Simulation summary

formula  system  method  remark  stable charge with the Fermi level at the VBM of amorphous InGaZnO4 [e]  stable charge with the Fermi level at the CBM of amorphous InGaZnO4 [e]
interstitial O near the interface of amorphous SiO2 on amorphous InGaZnO4  1.7 Å into the amorphous InGaZnO4 from interface 2, bonded to 1 O at charge +2, bonded to 1 Ga + 1 In + 1 Zn at charge -2  DFT-r2SCAN  one site in one model; shallow levels aren't counted  1  -2